Computed values

Crystal; Symmetry; System; Method; Remark; Result
NiAs-type scandium monotelluride; -; tungsten atom occupying a scandium lattice site (WSc), on 1 of 24 sublattice sites; vdW-DF-cx; -; average DOS within approximately ±0.4 eV of the Fermi level 0.832 states/eV per atom
Y8CoIr3Pd2; Pm; -; vdW-DF-C09; -; average DOS within approximately ±0.4 eV of the Fermi level 0.567 states/eV per atom
Y4SiSe3; I4/mmm; neutral Si-on-Se antisite (site 2 of 2), 32-atom cell; DFT (r2SCAN); -; average DOS within approximately ±0.4 eV of the Fermi level 0.283 states/eV per atom
ScPtAg; P4/nmm; neutral scandium antisite on the silver site (ScAg), simulation box of 24 atoms; SCAN+rVV10; -; average DOS within approximately ±0.4 eV of the Fermi level 0.522 states/eV per atom
Zr8N7; C2/m; sulfur atom occupying a nitrogen lattice site (SN) (site 4 of 4), on 1 of 14 sublattice sites; hybrid DFT (HSE06); -; average DOS within approximately ±0.4 eV of the Fermi level 0.305 states/eV per atom
CaPd4Bi2; P42/mnm; -; HISS; -; average DOS within approximately ±0.4 eV of the Fermi level 0.375 states/eV per atom
Sr2RhAuN; P4/mmm; -; DFT (r2SCAN); -; "average DOS within approximately ±0.4 eV of the Fermi level 0.368 states/eV per atom; VRH shear modulus G 37.21 GPa; Hill-averaged Young's modulus 95.72 GPa; stiffness matrix element C11 116.0 GPa; stiffness matrix element C12 28.16 GPa; stiffness matrix element C13 37.57 GPa"
PtGaSi; F-43m; neutral Ga vacancy, 48-atom cell; DFT (r2SCAN); doubtful; average DOS within approximately ±0.4 eV of the Fermi level 0.397 states/eV per atom